Computed values

- first transition state in the aqueous cleavage of the Si-C bond of Si(OH)2F-CH2SiH3 (a cluster model of SiC or SiCO) by F⁻ with NH4⁺, 3 further explicit waters, etchant at 1 mol/L, its parts already together, associative path; at this point: Si-F forms: B3LYP-D4/C-PCM Si–C(leaving group) distance 1.859 Å, modulus of the imaginary frequency ω<sub>i</sub> 123 cm⁻¹, forming Si–F bond distance 2.208 Å, angle of the bond being formed to the leaving-group bond 85 degrees
- first intermediate in the aqueous cleavage of the Si-C bond of SiF3-CH2NH2 (a cluster model of a low-k film, as made or after a plasma) by water, 3 further explicit waters, in pure water, associative path; at this point: adduct: B3LYP-D4/C-PCM Si–C(leaving group) distance 1.895 Å, silicon–oxygen distance in the new bond 1.674 Å, ∠(new bond, bond to LG) 124 degrees
- gas-phase reaction CoCp2 + Si(OH)3(Si(OH)3) → Co(Si(OH)3)Cp + Si(OH)3(cyclo[CHCHCHCHCH]), second reactant: a molecular model of an oxygen vacancy, which is an Si-Si bond; surface modeled: silica: ωB97X-D3(BJ) newly formed Si–C bond distance in product 2 1.88 Å, second-product Mayer bond order for the newly created Si–C bond 0.95, Hirshfeld charge on Si in the second product 0.52 e
- third transition state in the aqueous cleavage of the Si-C bond of SiF3-C2H5 (a cluster model of a low-k film, as made or after a plasma) by HF2⁻, 3 further explicit waters, etchant at 1 mol/L, associative path; at this point: Si-C breaks and H transfer: B3LYP-D4/C-PCM Si–C(leaving group) distance 2.195 Å, modulus of the imaginary frequency ω<sub>i</sub> 1277 cm⁻¹